Calculated properties

crystal & space group & case & theory & remark & result \\
\hline
luzonite-type Ga$_{3}$AlAs$_{4}$ & - & tellurium atom occupying an arsenic lattice site, atomically ordered alloy & r2SCAN with HSE06 band edges + a hydrogenic model with r2SCAN's band mass & this method missed its lab check & transition level above valence band (+1/0) 1.66 eV; transition level below conduction band (+1/0) 0.01 eV \\
hydroxylated α-Al$_{2}$O$_{3}$(0001) with a bridging OH density of 15.3 nm⁻² & - & band of the rock of CH3 bonded to Si (mixed with the bend of OH bonded to two Al; 4 modes per cell) at the reacting site before the step O-H* + O-SiMe2(NMe2)* → (O)2SiMe2* + HNMe2 (earlier: SiMe2(NMe2)2 binds at O-H and loses NMe2 as HNMe2), cell covering 1.4 square nanometres & rev-vdW-DF2 & not checked against measurements & infrared intensity (per cell, field normal to the surface) 11 km/mol \\
a single Cu adatom on two layers of pseudomorphic Cu on Pt(111) & - & - & transition-state theory on r2SCAN+rVV10 with PBEsol's prefactor & not checked against measurements; it's partly embedded in the top layer; the slab's magnetism may be an artefact; the added element's arrangement is assumed; the prefactor is assumed, and may be tenfold off; only a scale, as the barrier is under 3 kT & rate per path of exchange with a surface atom (100 °C) 2.7e+11 s⁻¹; rate per path of exchange with a surface atom (250 °C) 6.2e+11 s⁻¹; rate per path of exchange with a surface atom (400 °C) 9.7e+11 s⁻¹ \\
amorphous Ga-Zn mixed oxide with a molar Ga-to-Zn ratio of 2:1 & - & O atom (bonded to 3 Ga; 2.93 Å from the defect) at an O vacancy holding two H (charge +2; as one H on metal and a hydroxyl; the missing O was bonded to 2 Ga and 1 Zn; nearest metals Ga at 1.8 Å, Ga at 1.9 Å, Zn at 3.2 Å, Ga at 3.4 Å and Ga at 3.5 Å) & HSE06 on r2SCAN geometries & such values missed their lab check; a learned potential made the glass & quadrupole coupling C_Q of ¹⁷O 5.27 MHz \\
α-cristobalite SiO$_{2}$(101) slab bearing 4.9 single silanols (≡Si-OH) per square nanometer of surface & - & band of the bend of OH bonded to Hf and O (the higher in wavenumber of 2 such; one mode per cell) at the reacting site after the step O-HfCl3* + H2O2 → O-HfCl2(OOH)* + HCl (earlier: HfCl4 binds at O-H and loses Cl as HCl), cell covering 1.6 square nanometres & r2SCAN+rVV10 & not checked against measurements; the product may have lower forms & infrared intensity (per cell, field normal to the surface) 14 km/mol \\
reaction Al(CH$_{3}$CH(CH$_{2}$)CH$_{3}$)3* → Al(CH$_{3}$CH(CH$_{2}$)CH$_{3}$)2* + CH$_{3}$CH(CH$_{2}$)CH$_{3}$* on Al-terminated RuAl(100) & - & - & harmonic transition-state theory on optB88-vdW//rev-vdW-DF2 & the same calculation in rev-vdW-DF2 missed its lab check on barriers & log10 of the forward rate constant in s⁻¹ (200 °C) 6.9; log10 of the forward rate constant in s⁻¹ (300 °C) 8.1; log10 of the forward rate constant in s⁻¹ (400 °C) 8.9 \\
cubic Ni$_{3}$Si (trinickel silicide) & Pm-3m, #221 & Cu3Au-type (L1_2), tensile loading in the [100] direction, zero transverse and shear stresses & r2SCAN & run without spin, though a magnetic state lies lower at the highest stress; past the first instability in r2SCAN & transverse strain (along [010], at 35% tensile strain) -5.6 % \\
amorphous 2:1:1 indium-gallium-zinc oxide & - & Zn atom (bonded to 4 O; 3.92 Å from the defect) at interstitial H (charge -1; as H on metal; nearest metals In at 1.8 Å, Ga at 1.9 Å, Ga at 2.7 Å, Ga at 3.2 Å and In at 3.2 Å) & LAK on r2SCAN geometries & such values missed their lab check; a learned potential made the glass; the structure isn't a minimum in HSE06; usually not the lowest form at this charge; includes a lasting rearrangement of the glass & quadrupole coupling C_Q of ⁶⁷Zn -22.2 MHz \\
intermediate in the gas-phase protonolysis reaction Pt(CH$_{2}$CHCH$_{2}$)$_{2}$ + HI → Pt(CH$_{2}$CHCH$_{2}$)I + CH$_{3}$CHCH$_{2}$ & - & singlet spin state, its reacting bonds limited to the old platinum–carbon and the new platinum–iodine & r2SCAN-D4//ωB97X-D3(BJ) & not checked against measurements & enthalpy at 298 K relative to the separated reactants -38.7 kJ/mol \\
cubic HfN (hafnium nitride) & Fm-3m, #225 & suspended 1.05 nm diameter [110]-oriented nanowire, 24-atom Hf$_{12}$N$_{12}$ repeat unit, axial transport at 300 K & RPBE on rescaled r2SCAN geometries & not checked against measurements & ballistic conductance 4.29 G₀; ballistic conductance per cross-sectional area 0.378 ×10¹⁵ S/m²; ratio to the bulk's ballistic conductance per area 0.334; ratio to the bulk's conductivity (at the same constant relaxation time) 0.165; share of the ballistic conductance in the majority spin channel 44 % \\
bare Ge(100) p(2×2) surface with tilted dimers & - & Si atom (in SiH3; bonded to 3 H, and to Ge of the surface) of reacted SiH3Cl (split into SiH3 (on Ge) and Cl (on Ge)), 0.78 nm⁻² coverage & PBEsol ΔSCF on r2SCAN+rVV10 geometries & not checked against measurements; other products may be lower & core-level Si 2p3/2 binding-energy shift (relative to Si bonded to 3 H and Cl in gaseous SiH3Cl) -3.16 eV \\
transition state of the gas-phase reaction Hf(CH3O)(MeCp)2(CH3) + cyclo[OSiH2OSiH2] → Hf(OSiH2OSiH2(cyclo[C(CH3)CHCHCHCH]))(CH3O)(MeCp)(CH3) & - & singlet path; second reactant: a molecular model of a siloxane ring of two Si; surface modeled: silica & ωB97X-D3(BJ) & - & Hf-C distance (breaking bond) 2.64 Å; Hf-C Mayer bond order (breaking bond) 0.60; Si-O distance (breaking bond) 1.86 Å; Si-O Mayer bond order (breaking bond) 0.63; Hf-O distance (forming bond) 2.15 Å; Hf-O Mayer bond order (forming bond) 0.47 \\
reaction Ir(EtCp)(chd)* → Ir(chd)* + (EtCp)* on Ir(111) precovered with 3.7 NH per nm² & - & 1.61 nm² cell, chd: 1,3-cyclohexadiene & harmonic transition-state theory on RPBE//rev-vdW-DF2 & the layer has a lower arrangement that the search missed; the search may have missed a lower arrangement of the layer; DFT didn't follow the whole path; the saddle is mainly another motion than the bond's breaking; may be too fast, as any rise to the separated fragments isn't counted; the reactant is unbound in this method, so this means little & log10 of the forward rate constant in s⁻¹ (200 °C) -13.7; log10 of the forward rate constant in s⁻¹ (300 °C) -9.3; log10 of the forward rate constant in s⁻¹ (400 °C) -6.1 \\
amorphous Ga-Zn mixed oxide with a molar Ga-to-Zn ratio of 1:5 & - & H on metal at interstitial H (charge -1) & HSE06 on r2SCAN geometries & such values missed their lab check, which had only other elements; a learned potential made the glass; some sites include a lasting rearrangement of the glass; most sites probably have a lower form & size of the quadrupole coupling C_Q of ²H (mean over 27 sites) 0.065 MHz; size of the quadrupole coupling C_Q of ²H (lowest of 27 sites) 0.038 MHz; size of the quadrupole coupling C_Q of ²H (highest of 27 sites) 0.097 MHz; scatter (1σ) of the size of the quadrupole coupling C_Q of ²H (over 27 sites) 0.017 MHz; size of the quadrupole coupling C_Q of ²H (mean over the 18 sites where it's bonded to 2 Zn) 0.065 MHz; size of the quadrupole coupling C_Q of ²H (mean over the 4 sites where it's bonded to 3 Zn) 0.057 MHz \\
HfZrO4 & P-1 & Re on Hf's site, an ordered alloy, with the pure elements as reservoirs & HSE06 & a hybrid suits this metal reservoir poorly; not checked against measurements & formation energy with Fermi level in mid gap 7.49 eV; most stable charge with Fermi level in mid gap 1 e; formation energy with Fermi level at valence band top (charge +3) 1.47 eV; formation energy with Fermi level at valence band top (charge +2) 2.84 eV; formation energy with Fermi level at valence band top (charge +1) 4.76 eV; formation energy with Fermi level at valence band top (charge 0) 7.73 eV \\
amorphous Ga-Zn mixed oxide with a molar Ga-to-Zn ratio of 1:2 & - & O atom (neighbours Ga at 1.82 Å (which has 3 O), Zn at 1.92 Å (4 O), Zn at 1.96 Å (4 O); 3.38 Å from the defect) at an O vacancy holding one H (charge 0; as H on metal; the missing O was bonded to 1 Ga and 2 Zn; nearest metals Zn at 1.7 Å, Ga at 1.9 Å, Zn at 2.3 Å, Zn at 3.2 Å and Zn at 3.4 Å) & LAK on r2SCAN geometries & not checked against measurements; a learned potential made the glass; it may ionize in a larger cell; this form is never the stable one in HSE06 & isotropic ¹⁷O hyperfine coupling -56.3 MHz; principal ¹⁷O hyperfine value (smallest in size) -43.9 MHz; principal ¹⁷O hyperfine value (middle in size) -44.2 MHz; principal ¹⁷O hyperfine value (largest in size) -80.8 MHz \\
monoclinic hafnia & - & defect pair of a barium atom occupying a hafnium lattice site and a niobium atom occupying a hafnium lattice site, charge 0, spin 1/2, about C1 symmetry, nucleus: Ba with 8 O at 2.41 to 3.27 Å, part of the defect, 4.42 Å from the atom with the most spin & DD-PBE0 on HSE06 geometries & this charge is never the stable one & quadrupole coupling eQVzz/h of ¹³⁷Ba -116 MHz; net spin on the atom (in its Voronoi cell) 0.022 electrons \\
gas-phase dissociative electron attachment e⁻ + TaO(OH)(OtBu)2 → TaO(OH)(OtBu) + OtBu⁻ & - & - & ωB97M-V//ωB97X-D3(BJ) & not checked against measurements & thermochemical threshold energy at 0 K 3.40 eV \\
*SiClN(CH$_{3}$)$_{2}$ decomposition to *N(CH$_{3}$)$_{2}$ + *SiCl over the Ni/Si-terminated (010) facet of NiSi (lattice constants b < a < c) & - & - & r2SCAN+rVV10//rev-vdW-DF2 & not checked against measurements & reaction energy (each species adsorbed separately) 0.19 eV \\
N diffusion in Ru toward the stepped (10-15) surface & - & most weakly bound atom of a 9.9 atoms/nm² N adlayer (10 per cell), the rest remaining adsorbed, from its most stable site at a depth of 2.15–4.3 Å to its most stable subsurface site within 2.15 Å of the surface & BEEF-vdW on rescaled rev-vdW-DF2 geometries & not checked against measurements & overall barrier (without zero-point energy) 0.94 eV \\
zircon-type hafnium silicate & - & germanium atom occupying a hafnium lattice site, total magnetic moment 0 μB for q = 0 and 1 μB for q = -1 & r2SCAN & one charge is never the lowest (negative U); such barriers missed their lab check, and real ones can be far lower & classical capture barrier from the configuration-coordinate curves (electron capture at charge 0) 0.20 eV; Marcus capture barrier (electron capture at charge 0) 0.28 eV; classical capture barrier from the configuration-coordinate curves (hole capture at charge -1) 0.98 eV; Marcus capture barrier (hole capture at charge -1) 0.51 eV \\
decomposition of surface-bound CH$_{3}$OH to surface-bound CH$_{3}$O and H on Mo(321) with 6.3 coadsorbed Br atoms per nm² & - & 1.11 nm² of surface per periodic cell & r2SCAN+rVV10//rev-vdW-DF2 & not checked against measurements & reaction energy (each species adsorbed separately) -1.47 eV \\
uncoated rutile-phase SnO$_{2}$(110) & - & ordered monolayer of the carboxylic acid C8H8O2 (R-COOH → RCOO* + H*, R = benzyl, H* on a surface anion) & rev-vdW-DF2 & not checked against measurements; sensitive to the slab's thickness; a small difference, which magnifies errors; at one density or more, not every molecule is bonded to the surface; at one density or more, protons moved, so the layer isn't quite the equation's product & reaction energy per added molecule (on going from 3.11 to 4.66 per nm², negative if favourable) -0.9 eV \\
amorphous In-Ga mixed oxide with a molar In-to-Ga ratio of 1:1 & - & O atom (neighbours Ga at 2.01 Å (which has 4 O), In at 2.17 Å (5 O), In at 2.19 Å (6 O), In at 2.22 Å (5 O); 1.63 Å from the defect) at an O vacancy (charge +2; the missing O was bonded to 4 In; nearest metals In at 2.1 Å, In at 2.2 Å, In at 2.2 Å, In at 2.2 Å and Ga at 3.4 Å), broadening of 1 eV, energy axis shifted so the ZnO peak matches experiment & r2SCAN with half a core hole & not checked against measurements; a learned potential made the glass & peak cross-section of the O K-edge absorption (1st of 4 peaks) 1.23 Mb; peak cross-section of the O K-edge absorption (2nd of 4 peaks) 1.01 Mb; peak cross-section of the O K-edge absorption (3rd of 4 peaks) 0.67 Mb; peak cross-section of the O K-edge absorption (4th of 4 peaks) 0.43 Mb \\
CH$_{3}$NCH$_{2}$ on Si-precovered (11.8 nm⁻²), Si-terminated TaSi$_{2}$(10-12) & - & 1.53 nm² of surface per periodic cell & r2SCAN+rVV10//rev-vdW-DF2 & the same calculation in rev-vdW-DF2 missed its lab check on clean surfaces & adsorption energy (negative if bound) -2.40 eV; change in adsorption energy from the clean surface (positive if weaker) -0.31 eV \\
gaseous WI3 & - & name: tungsten triiodide & G0W0@ωB97X-D3(BJ)//ωB97X-D3(BJ) & not checked against measurements & binding energy of occupied level 7 (counted from the highest, with levels of like energy grouped) 11.1 eV; binding energy of occupied level 8 (counted from the highest, with levels of like energy grouped) 11.4 eV; binding energy of occupied level 9 (counted from the highest, with levels of like energy grouped) 11.8 eV; binding energy of occupied level 10 (counted from the highest, with levels of like energy grouped) 12.4 eV; binding energy of occupied level 11 (counted from the highest, with levels of like energy grouped) 12.7 eV; binding energy of occupied level 12 (counted from the highest, with levels of like energy grouped) 21.2 eV \\
(2×1)-reconstructed Si(100) surface with each dimer atom capped by a single H & - & band of the Si-H stretch of SiH bonded to three Si (the lower in wavenumber of 2 such; 3 modes per cell) at the reacting site after the step Si-H* + Hf(MeCp)2Me(OMe) → Si-Hf(MeCp)2(OMe)* + CH4, cell covering 1.2 square nanometres & PBEsol & not checked against measurements; the product may have lower forms & infrared intensity (per cell, field normal to the surface) 31 km/mol \\
monoclinic zirconium dioxide & - & defect pair of a calcium atom occupying a zirconium lattice site and a nitrogen atom occupying an oxygen lattice site, most favourable atomic arrangement for each defect charge & HSE06 & the supercell may bias an open shell's anisotropy; not checked against measurements & slope of the formation energy with tensile biaxial strain in the (001) plane (charge +2, Fermi level at the valence band top) -106 meV/%; slope of the formation energy with tensile strain under uniaxial stress along [100] (charge +2, Fermi level at the valence band top) -105 meV/% \\
reaction Cu(P(CH3)3)(acac)* → Cu(P(CH3)3)* + acac* on Al-terminated θ-CuAl2(001) precovered with 21.9 Cu per nm² & - & 1.83 nm² cell, acac: acetylacetonate & harmonic transition-state theory on optB88-vdW//rev-vdW-DF2 & the same calculation in rev-vdW-DF2 missed its lab check on clean surfaces' barriers; the surface itself rearranges; a bond is so stretched that an adsorbate may be little more than its pieces; the layer rearranges into a lower form than its reference; an adsorbed state may be short-lived; it may split as it lands; the saddle has no imaginary mode on a rigid slab; counts from the reactant's rearranged layer; the layer is metastable; may be too fast, as any rise to the separated fragments isn't counted & log10 of the forward rate constant in s⁻¹ (200 °C) 8.3; log10 of the forward rate constant in s⁻¹ (300 °C) 9.0; log10 of the forward rate constant in s⁻¹ (400 °C) 9.5 \\
amorphous In-Zn oxide (In:Zn = 2:1) & - & In atom (bonded to 6 O at 2.10 to 2.31 Å), defect-free, quenched sample 5 & LAK on r2SCAN geometries & such values missed their lab check, which had only other elements; a learned potential made the glass & quadrupole coupling C_Q of ¹¹⁵In 142 MHz \\
amorphous In-Ga oxide (In:Ga = 1:2) & - & O atom (bonded to 2 In and 1 Ga at 1.83 to 2.16 Å), defect-free, quenched sample 6 & LAK on r2SCAN geometries & such values missed their lab check; a learned potential made the glass & quadrupole coupling C_Q of ¹⁷O 3.80 MHz \\
Mo3Si & Pm-3n & Cu migration by the vacancy mechanism, on Mo's site, paired with a vacancy of Mo & r2SCAN & not checked against measurements & solute-vacancy binding energy (positive if they attract) 0.54 eV \\